r²SCAN+rVV10 on rev-vdW-DF2 geometries predicts that an ordered monolayer of the sulfonic acid C4H10O3S (R-SO3H → RSO3* + ½ H2, R = butyl) on clean silver (111) surface (Γ = 4.63 molecules nm⁻², 1/cell) (remark: this kind of calculation missed its lab check; such changes were mostly too negative) has a work function change upon coating of -1.09 eV.
optB88-vdW on rev-vdW-DF2 geometries predicts that an ordered monolayer of the alkyne C10H18 (R-C≡CH → RCC* + ½ H2, R = octyl) on clean tantalum (110) surface (Γ = 4.35 molecules nm⁻², 1/cell) (remark: this kind of calculation missed its lab check; such changes were mostly too negative; noisy by about 0.05 eV) has a work function change upon coating of -0.94 eV.
r²SCAN+rVV10 on rev-vdW-DF2 geometries gives an ordered monolayer of the carboxylic acid C19H38O2 (R-COOH → RCOO* + H*, R = octadecyl, H* on a surface anion) on bare RuO2(110) (5.1 molecules per nm², 2 per cell) (remark: this kind of calculation missed its lab check; r2SCAN+rVV10's magnetism here may be an artefact; such changes were mostly too negative; not every molecule is bonded to the surface; protons moved, so the layer isn't quite the equation's product; without spin, though the layer may be magnetic) a work function change upon coating of -1.11 eV.
r²SCAN+rVV10 on rev-vdW-DF2 geometries predicts that an ordered monolayer of the carboxylic acid C12H24O2 (R-COOH → RCOO* + ½ H2, R = undecyl) on bare Rh(111) (4.6 molecules per nm², 2 per cell) (remark: this kind of calculation missed its lab check; such changes were mostly too negative) has a work function change upon coating of -1.48 eV.
r²SCAN+rVV10 on rev-vdW-DF2 geometries predicts that an ordered monolayer of the alkyne C10H18 (Ge-H* + R-C≡CH → Ge-CH=CHR*, R = octyl) on Ge(111) with a full monolayer of atomic H in atop positions (Γ = 3.61 molecules nm⁻², 1/cell) (remark: this kind of calculation missed its lab check; such changes were mostly too negative) has a coating-induced work function change Δφ from the vacuum level shift under flat-band conditions of -0.88 eV.
r²SCAN+rVV10 on rev-vdW-DF2 geometries gives an ordered monolayer of the thiol C11H24OS (R-SH → RS* + ½ H2, R = 11-hydroxyundecyl) on clean iridium (111) surface (Γ = 4.49 molecules nm⁻², 2/cell) (remark: this kind of calculation missed its lab check; such changes were mostly too negative) a work function change upon coating of -2.36 eV.
r²SCAN+rVV10 on rev-vdW-DF2 geometries predicts that an ordered monolayer of the phosphonic acid C6H7O3P (R-PO(OH)2 → RPO3H* + ½ H2, R = phenyl) on bare Pt(111) (4.28 molecules per nm², 2 per cell) (remark: this kind of calculation missed its lab check; such changes were mostly too negative) has a work function change upon coating of -2.17 eV.
rev-vdW-DF2 predicts that an ordered monolayer of the amine C12H27N (R-NH2 → RNH2*, R = dodecyl) on bare CoSi2(111), ending in a Si-Co-Si trilayer (Γ = 4.1 molecules nm⁻², 2/cell) (remark: this kind of calculation missed its lab check; such changes were mostly too negative; not every molecule is bonded to the surface) has a work function change upon coating of -2.39 eV.
r²SCAN+rVV10 on rev-vdW-DF2 geometries gives an ordered monolayer of the amine C18H39N (R-NH2 → RNH2*, R = octadecyl) on adsorbate-free β-phase Ga2O3(010) (Γ = 2.91 molecules nm⁻², 2/cell) (remark: this kind of calculation missed its lab check; such changes were mostly too negative; includes a rearrangement of the surface) a coating-induced work function change Δφ from the vacuum level shift under flat-band conditions of -1.75 eV.
BEEF-vdW on rev-vdW-DF2 geometries predicts that an ordered monolayer of the alcohol C18H38O (R-OH → RO* + H*, R = octadecyl, H* on a surface anion) on unmodified AlN (10-10) surface (Γ = 3.24 molecules nm⁻², 1/cell) (remark: this kind of calculation missed its lab check; such changes were mostly too negative) has a coating-induced work function change Δφ from the vacuum level shift under flat-band conditions of 0.05 eV.
optB88-vdW on rev-vdW-DF2 geometries gives an ordered monolayer of the silanetriol C6H3F5O3Si (O-H* + R-Si(OH)3 → O-Si(OH)2R* + H2O, R = pentafluorophenyl) on β-Si3N4(0001) with 6.0 OH and 6.0 NH per nm² (4 molecules per nm², 2 per cell) (remark: this kind of calculation missed its lab check; such changes were mostly too negative; the silanes aren't cross-linked) a coating-induced work function change Δφ from the vacuum level shift under flat-band conditions of -0.44 eV.
optB88-vdW on rev-vdW-DF2 geometries predicts that an ordered monolayer of the amine C8H19N (R-NH2 → RNH2*, R = octyl) on clean β-Mo2N-structure W2N(001), tetragonal phase (Γ = 3.64 molecules nm⁻², 2/cell) (remark: this kind of calculation missed its lab check; such changes were mostly too negative; noisy by about 0.05 eV) has a work function change upon coating of -2.23 eV.
optB88-vdW on rev-vdW-DF2 geometries predicts that an ordered monolayer of the carboxylic acid C13H10O2 (R-COOH → RCOO* + H*, R = biphenyl-4-yl, H* on a surface anion) on bare wurtzite ZnO(10-10) (Γ = 2.98 molecules nm⁻², 1/cell) (remark: this kind of calculation missed its lab check; such changes were mostly too negative) has a coating-induced work function change Δφ from the vacuum level shift under flat-band conditions of -1.11 eV.
r²SCAN+rVV10 on rev-vdW-DF2 geometries gives an ordered monolayer of the aminosilane C14H16F17NSi (O-H* + R-SiMe2(NMe2) → O-SiMe2R* + HNMe2, R = 1H,1H,2H,2H-perfluorodecyl) on hydroxylated monoclinic ZrO2(-111) surface carrying 4.5 bridging OH per nm² (Γ = 2.25 molecules nm⁻², 1/cell) (remark: this kind of calculation missed its lab check; such changes were mostly too negative) a coating-induced work function change Δφ from the vacuum level shift under flat-band conditions of 0.37 eV.
rev-vdW-DF2 gives an ordered monolayer of the amine C18H39N (R-NH2 → RNH2*, R = octadecyl) on bare rutile SnO2(110) (4.66 molecules per nm², 2 per cell) (remark: this kind of calculation missed its lab check; sensitive to the slab's thickness; such changes were mostly too negative; not every molecule is bonded to the surface) a coating-induced work function change Δφ from the vacuum level shift under flat-band conditions of -2.20 eV.
BEEF-vdW on rev-vdW-DF2 geometries gives an ordered monolayer of the carboxylic acid C7H6O2 (R-COOH → RCOO* + ½ H2, R = phenyl) on clean copper (110) surface (Γ = 3.72 molecules nm⁻², 1/cell) (remark: this kind of calculation missed its lab check; such changes were mostly too negative; a thicker slab binds a little more weakly) a work function change upon coating of -0.34 eV.